Mo2Ge3 in C2/m, on the lattice of Ta2Ge3 by N12 => density of states within about 0.2 eV of the Fermi level 0.728 states/eV per atom